First-principles data

crystal, case, theory, remark, result
4H-silicon carbide, "Taᵢ defect, 4H polytype, charge 0, spin 1/2, about C3v symmetry, nucleus: C with 4 Si at 1.79 to 2.00 Å and 1 Ta at 2.20 Å, 2.2 Å from the atom with the most spin, mean of 3 alike", r²SCAN on HSE06 geometries, -, Voronoi spin population of the atom 0.062 electrons
bare Ru(0001) slab, "RuO4 adsorbed, 10 Pa gas pressure, 1.01 nm² cell", transition-state theory on rev-vdW-DF2//r²SCAN+rVV10, "this method missed its lab check on desorption; a lower, reacted state exists", "log10 of the equilibrium fractional coverage by the intact molecule at 250 °C, ignoring reactions 0.0"